| Compound | Symmetry | Theory | Density of electronic states g(E) within roughly 0.4 eV on either side of the Fermi level [states/eV per atom] |
|---|---|---|---|
| Hf5S3Se5Te2 | P3m1 | LDA | 0.230 |
| Hf3Nb3Si2 | R-3 | BEEF-vdW | 1.017 |